Simulation summary

Calculations on Sr3CaSn4O12 in Pm with r2SCAN meta-GGA yield a rms displacement at 298 K (Sn, a) of 0.053 Å, a rms displacement at 298 K (Sn, b) of 0.053 Å, a rms displacement at 298 K (Sn, c) of 0.053 Å, a rms displacement at 298 K (O, a) of 0.083 Å, a rms displacement at 298 K (O, b) of 0.086 Å and a rms displacement at 298 K (O, c) of 0.087 Å.